## titanium(IV) telluride [Fd-3m]
PET-OMAD-S (machine-learned potential) results
polycrystalline longitudinal sound velocity: 3.236 km/s
polycrystalline shear wave velocity: 1.702 km/s
elastic Debye temperature θD: 191.4 K

## LiNbOsSn [F-43m]
SevenNet-l3i5+D3(BJ) (machine-learned potential) results
polycrystalline longitudinal sound velocity: 5.713 km/s
polycrystalline shear wave velocity: 2.110 km/s
elastic Debye temperature θD: 283.9 K

## La2Ba2Te3S [Cm]
DFT (PBEsol) results
polycrystalline longitudinal sound velocity: 3.742 km/s
polycrystalline shear wave velocity: 2.080 km/s
elastic Debye temperature θD: 212.9 K

## In5Mg3Ir4 [P-43m]
PET-OMat-S (machine-learned potential) results
polycrystalline longitudinal sound velocity: 3.642 km/s
polycrystalline shear wave velocity: 1.555 km/s
elastic Debye temperature θD: 188.5 K

## Lu2ScS4 [Cm]
DFT (PBEsol) results
polycrystalline longitudinal sound velocity: 4.641 km/s
polycrystalline shear wave velocity: 2.805 km/s
elastic Debye temperature θD: 335.2 K

## AlB3As2P2 [Fmm2]
DFT-LDA results
polycrystalline longitudinal sound velocity: 8.173 km/s
polycrystalline shear wave velocity: 5.053 km/s
elastic Debye temperature θD: 684.3 K

## AlHfSr2O6 [Fm-3m]
PET-OMAD-S (machine-learned potential) results
polycrystalline longitudinal sound velocity: 6.433 km/s
polycrystalline shear wave velocity: 3.518 km/s
elastic Debye temperature θD: 507.1 K

## RbPN2 [Fd-3m]
PET-OMat-S (machine-learned potential) results
polycrystalline longitudinal sound velocity: 8.121 km/s
polycrystalline shear wave velocity: 4.901 km/s
elastic Debye temperature θD: 678.7 K

## Mo3CP2 [R32]
DFT (r2SCAN) results
polycrystalline longitudinal sound velocity: 7.686 km/s
polycrystalline shear wave velocity: 4.347 km/s
elastic Debye temperature θD: 610.4 K

## GaCuSeS [Cc]
DFT-LDA results
polycrystalline longitudinal sound velocity: 5.097 km/s
polycrystalline shear wave velocity: 2.627 km/s
elastic Debye temperature θD: 325.9 K

## RuMnNb2 [Fm-3m]
PET-OMat-S (machine-learned potential) results
polycrystalline longitudinal sound velocity: 5.645 km/s
polycrystalline shear wave velocity: 2.672 km/s
elastic Debye temperature θD: 360.2 K

## LiMgPdSn-type AlCoFeTi
DFT (PBEsol) results
polycrystalline longitudinal sound velocity: 7.593 km/s
polycrystalline shear wave velocity: 4.473 km/s
elastic Debye temperature θD: 648.4 K

## FeMn2Si [F-43m]
PET-OMat-S (machine-learned potential) results
remark: not the ground state
polycrystalline longitudinal sound velocity: 7.426 km/s
polycrystalline shear wave velocity: 4.298 km/s
elastic Debye temperature θD: 638.9 K

## AlGaIn2P3Sb [Cm]
PET-OMAD-S (machine-learned potential) results
polycrystalline longitudinal sound velocity: 4.782 km/s
polycrystalline shear wave velocity: 2.584 km/s
elastic Debye temperature θD: 294.7 K

## InCu4Ca [F-43m]
PET-OMAD-S (machine-learned potential) results
polycrystalline longitudinal sound velocity: 4.475 km/s
polycrystalline shear wave velocity: 2.402 km/s
elastic Debye temperature θD: 322.6 K

## Al2AsSb [C222]
DFT (PBEsol) results
polycrystalline longitudinal sound velocity: 5.141 km/s
polycrystalline shear wave velocity: 2.886 km/s
elastic Debye temperature θD: 323.5 K

## Pb4Mn [Im-3m]
MACE-MPA-0 (machine-learned potential) results
polycrystalline longitudinal sound velocity: 2.091 km/s
polycrystalline shear wave velocity: 0.875 km/s
elastic Debye temperature θD: 94.08 K

## MgScB4 [Pmmm], 1 + 1 superlattice
DFT (PBEsol) results
polycrystalline longitudinal sound velocity: 11.10 km/s
polycrystalline shear wave velocity: 7.182 km/s
elastic Debye temperature θD: 1103 K

## ScGd3N [Pm-3m]
MACE-MPA-0 (machine-learned potential) results
polycrystalline longitudinal sound velocity: 4.167 km/s
polycrystalline shear wave velocity: 2.450 km/s
elastic Debye temperature θD: 280.2 K

## In4CaSrO8 [F-43m]
MACE-MPA-0 (machine-learned potential) results
polycrystalline longitudinal sound velocity: 5.337 km/s
polycrystalline shear wave velocity: 2.482 km/s
elastic Debye temperature θD: 334.7 K

## AuAg3V [Cmcm]
DFT (PBEsol) results
remark: not the ground state; doubtful
polycrystalline longitudinal sound velocity: 4.109 km/s
polycrystalline shear wave velocity: 1.831 km/s
elastic Debye temperature θD: 244.2 K

## PbRhZrLi [F-43m]
PET-MAD-S 1.6 (machine-learned potential) results
polycrystalline longitudinal sound velocity: 4.109 km/s
polycrystalline shear wave velocity: 1.994 km/s
elastic Debye temperature θD: 257.0 K

## PdCa3Ba [Pm-3m]
PET-OMat-S (machine-learned potential) results
polycrystalline longitudinal sound velocity: 3.560 km/s
polycrystalline shear wave velocity: 1.986 km/s
elastic Debye temperature θD: 193.9 K

## Al3Ga [Pm-3m]
PET-OMAD-S (machine-learned potential) results
polycrystalline longitudinal sound velocity: 5.243 km/s
polycrystalline shear wave velocity: 2.461 km/s
elastic Debye temperature θD: 325.1 K

## Al4Au4ZrHf3 [Imm2]
DFT (PBEsol) results
remark: doubtful: it relaxed to a cell whose proportions differ from the given one's by over 8%
polycrystalline longitudinal sound velocity: 4.443 km/s
polycrystalline shear wave velocity: 2.403 km/s
elastic Debye temperature θD: 305.8 K

## AlLiSi [F-43m]
DFT-LDA results
polycrystalline longitudinal sound velocity: 8.384 km/s
polycrystalline shear wave velocity: 5.259 km/s
elastic Debye temperature θD: 674.0 K

## PtV6Si [Pm-3]
DFT (r2SCAN) results
polycrystalline longitudinal sound velocity: 6.700 km/s
polycrystalline shear wave velocity: 3.664 km/s
elastic Debye temperature θD: 513.4 K

## VTa2MoC2 [Pm]
DFT (PBEsol) results
polycrystalline longitudinal sound velocity: 6.188 km/s
polycrystalline shear wave velocity: 3.459 km/s
elastic Debye temperature θD: 493.4 K

## La4O2TeS3 [Cm]
DFT (PBEsol) results
polycrystalline longitudinal sound velocity: 4.421 km/s
polycrystalline shear wave velocity: 2.175 km/s
elastic Debye temperature θD: 255.1 K

## CaPdRuSiGe [C2221]
rev-vdW-DF2 results
polycrystalline longitudinal sound velocity: 5.390 km/s
polycrystalline shear wave velocity: 3.056 km/s
elastic Debye temperature θD: 387.1 K

## TlMg3N [Pm-3m]
PET-OMAD-S (machine-learned potential) results
polycrystalline longitudinal sound velocity: 4.658 km/s
polycrystalline shear wave velocity: 2.628 km/s
elastic Debye temperature θD: 341.2 K

## AlY2Si3 [Imm2]
DFT (PBEsol) results
polycrystalline longitudinal sound velocity: 5.879 km/s
polycrystalline shear wave velocity: 3.076 km/s
elastic Debye temperature θD: 381.8 K